SiC [P63mc], interstitial O at the Si core of the basal 90° Shockley partial, 4H polytype, Burgers vector 1/3⟨1-100⟩, line along ⟨11-20⟩, glide plane (0001), core structure: glide set, with the single-period reconstruction, one defect per 12.3 Å of line / HSE06 on r2SCAN geometries (remark: the same calculation in r2SCAN missed its lab check in Si; the clean core has a lower form, which was corrected for) / binding energy to the dislocation (positive = attractive) at a Fermi level 0.76 eV above the VBM 3.86 eV / binding energy to the dislocation (positive = attractive) at a Fermi level 2.61 eV above the VBM 3.37 eV